{"compound": "InBiTa2O8", "space_group": "P-1", "system": "+0.8% biaxial strain in the (001) plane", "method": "r²SCAN", "volume [Å^3/atom]": 12.9}
{"compound": "RbZnSb", "space_group": "P63/mmc, #194", "method": "HSE", "volume [Å^3/atom]": 34.2}